DFT results

scheelite-type ThGeO4 | DFT-r2SCAN | shear modulus 71 GPa | Young's modulus 189 GPa
double perovskite WFeCa2O6 | r2SCAN+U | shear modulus 65 GPa | Young's modulus 171 GPa